Calculated properties

According to MACE-MPA-0 (machine-learned potential), Mg5Hg3 in #65 (remark: without LO-TO splitting) has a highest zone-center phonon frequency of 232 cm-1.

According to MACE-MPA-0 (machine-learned potential), AgCu3Al3 in I4mm has a volume of 14.2 Å³/atom.

According to hybrid DFT (HSE06), WRuCo4 in #216 (remark: doubtful: it includes the strain energy of another functional's geometry) has a formation energy of 0.10 eV/atom.

At the DFT (PBEsol) level, VPd3 in Pm-3m (+1% biaxial strain in the (001) plane, other dimensions held) shows a net magnetic moment of 0.31 μB/atom.

At the DFT (PBEsol) level, Sc3TiSn2N2 in #156 shows a volume of 15.8 Å³/atom.

At the MACE-MPA-0 (machine-learned potential) level, Ba3CaRu2S9 in #164 (remark: without LO-TO splitting) shows a highest zone-center phonon frequency of 361 cm-1.

At the hybrid DFT (HSE06) level, Cr3GaC2 in #194 shows a density of states within about 0.4 eV of the Fermi level of 0.398 states/eV per atom, a spin polarisation near the Fermi level of 46.36 % and a largest spin moment on one atom of 2.205 μB.

According to DFT (PBEsol), Ni8FeCo in Cmmm (on the lattice of Rh8FeCo) has a net magnetic moment of 1.01 μB/atom.

At the DFT (PBEsol) level, CoRh4Ni2Cu in #99 (fixed CoPt4Ni2Cu cell) shows an elastic constant C13 of 142.7 GPa, an elastic constant C33 of 224.3 GPa, an elastic constant C44 of 120.2 GPa, a largest spin moment on one atom of 1.737 μB, a Poisson's ratio (Hill average) of 0.289 and a longitudinal speed of sound in a polycrystal of 5.208 km/s.

At the DFT (r2SCAN) level, CsHg2GaTe4 in I222 shows a bulk modulus of 13 GPa.

According to DFT (PBEsol), Cd2Ga2Sn3 in #2 has a formation energy of 0.06 eV/atom.

At the PET-OMat-S (machine-learned potential) level, SnWS4 in #51 (remark: doubtful: the cells may differ in a second way, such as a distortion that only some of them made, so their differences needn't come from the stated change) shows a volume of 21.7 Å³/atom.

At the rVV10 level, C6Br4F8N2O6 in #2 shows a shear modulus (Hill average) of 3.22 GPa, a Young's modulus (Hill average) of 8.65 GPa and a Poisson's ratio (Hill average) of 0.343.

At the mBEEF level, MgHg2ZnTe4 in #160 (ordered R3m structure with 30% unlike-atom pairs) (remark: doubtful: it includes the strain energy of another functional's geometry) shows a formation energy of -0.50 eV/atom.

According to MACE-MPA-0 (machine-learned potential), V3WSi2C6 in #156 (ordered P3m1 structure with 8% unlike-atom pairs) has a volume of 11.4 Å³/atom.

According to PET-OMAD-S (machine-learned potential), La2TiN2Te2 in #139 has an elastic constant C11 of 154.7 GPa, an elastic constant C12 of 78.56 GPa, an elastic constant C13 of 11.01 GPa, an elastic constant C33 of 2.22 GPa and an elastic constant C44 of -6.20 GPa.

According to DFT (r2SCAN), BaZn2Si2O7 in #63 (shear strain of +1.5% between the [100] and [001] directions) has an onset of strong absorption (10 per μm) of 5.795 eV, a reflectance at 589 nm of 6.933 %, a refractive index at 589 nm of 1.715, an extinction coefficient at 589 nm of 0.000, a refractive index at 193 nm of 1.936 and an extinction coefficient at 193 nm of 0.250.

According to hybrid DFT (HSE06), BaV5O8 in P4/m has a density of states within about 0.4 eV of the Fermi level of 0.159 states/eV per atom.

According to DFT (LDA), Ta4SeS11 in #6 (under biaxial strain of +2% in the (010) plane) has a density of states within about 0.4 eV of the Fermi level of 0.218 states/eV per atom.

According to r2SCAN+D3(BJ), La2SnBr2 in #166 has a formation energy of -1.78 eV/atom.

At the PBEsol+DMFT level, FePt3Ni12 in #123 shows a largest lasting moment of a d shell in the paramagnet of 2.545 μB and a largest instantaneous moment of a d shell of 2.759 μB.

At the DFT (PBEsol) level, TaMnNi5Rh in #47 ([010] axis strained uniaxially by +1.6%) shows a reflectance at 589 nm of 64.52 %, a refractive index at 589 nm of 4.295, an extinction coefficient at 589 nm of 4.515, a refractive index at 193 nm of 1.065 and an extinction coefficient at 193 nm of 2.150.

At the AM05 level, zinc-blende AlP in F-43m shows a calculated band gap of 1.53 eV. As measured, AlP (F-43m) has a band gap of 2.45 eV (300 K).

At the PET-MAD-S 1.6 (machine-learned potential) level, MgZn4S3Se2 in I-4m2 shows an elastic constant C44 of 36.57 GPa, a Poisson's ratio (Hill average) of 0.312, a longitudinal speed of sound in a polycrystal of 4.968 km/s, a transverse speed of sound in a polycrystal of 2.597 km/s and an elastic Debye temperature of 311.5 K.

According to DFT (r2SCAN), ZnSiP2 (zinc silicon diphosphide) in #33 ([100] axis strained uniaxially by +1.5%) has a median energy of the optical transitions of 4.814 eV, an energy relative to the unstrained cell of 1.977 meV/atom and a uniaxial stress, positive in tension of 2.329 GPa.

According to SOGGA, Mo4Pd3Pt in #42 has a density of states within about 0.2 eV of the Fermi level of 0.815 states/eV per atom.

According to mBEEF, Mo4CrMn3 in #123 (under biaxial strain of +3% in the (001) plane) (remark: doubtful) has a net magnetic moment of 0.61 μB/atom.

According to SCAN+rVV10, Nb3W4Mo in P4/mmm has a density of states within about 0.2 eV of the Fermi level of 0.460 states/eV per atom.

According to PBEsol+DMFT, Pb2SnNb3O9 in #65 (shear strain of +1.12% between the [100] and [001] directions) has a largest lasting moment of a d shell in the paramagnet of 0.191 μB, a largest instantaneous moment of a d shell of 1.488 μB and a mass enhancement of the quasiparticles of 1.183.

At the PET-OMat-S (machine-learned potential) level, HgMgSe2 in #160 shows a lowest optical phonon at the zone centre (negative if imaginary) of 33.76 cm⁻¹.

According to DFT (r2SCAN), Sr2GaP2O8F2 in #14 (+1.5% biaxial (001) strain at constant perpendicular cell length) has a mean distance to the nearest neighbour of 1.738 Å, a shortest distance from Ga to its first shell of neighbours of 1.876 Å and a longest distance from Ga to its first shell of neighbours of 1.985 Å.

At the hybrid DFT (HSE06) level, Nb4MnCrB4 in P4/m shows a bulk modulus of 284 GPa.